r2SCAN meta-GGA run on TiFeNi2 [P4/mmm] finished: d(log moment)/d(log volume) = 1.16, inverse volume compressibility = 186 GPa
HSE06 hybrid DFT run on PdSe4S2Br2 [P-1] finished: calculated bandgap energy = 1.77 eV